gaseous WO2F⁺, singlet, cation of: fluorodioxotungsten by ωB97X-D3(BJ) => zero-point energy EZP 0.242 eV
MoI3 adsorbed on Si-terminated tetragonal MoSi2(112) by detailed balance with unit sticking on RPBE//rev-vdW-DF2 (remark: the same calculation in rev-vdW-DF2 missed its lab check on binding energies) => log10(k_des/s⁻¹) at 200 °C -22.7, log10(k_des/s⁻¹) at 300 °C -15.5, log10(k_des/s⁻¹) at 400 °C -10.5